DFT results

* subsurface interstitial F under the Co/Si-terminated CoSi(100) surface, the most weakly bound atom of an adsorbed layer of 5.1 F atoms/nm² (4 per cell), with the others left on the surface, most stable site up to 2.15 Å deep: r²SCAN+rVV10 on rescaled rev-vdW-DF2 geometries (remark: the same calculation in rev-vdW-DF2 missed its lab check on pure metals; the slab may have a lower magnetic state) energy relative to adsorbed F 4.88 eV
* interstitial fluorine impurity just beneath the (110) face of tungsten, weakest-bound of 6 F_ads per cell (10.5 nm⁻²) taken to its lowest-energy site with depth between 2.15 and 4.3 Å, the rest remaining F_ads: RPBE on rescaled rev-vdW-DF2 geometries (remark: the same calculation in rev-vdW-DF2 missed its lab check on pure metals) energy relative to adsorbed F 6.28 eV
* subsurface interstitial F under the ferromagnetic Ni(111) surface, F coverage 10.5 atoms/nm² (5 per cell), most weakly bound atom at its most stable subsurface site within 2.15 Å of the surface, the rest staying adsorbed: rev-vdW-DF2 (remark: this method missed its lab check on pure metals) energy relative to adsorbed F 3.14 eV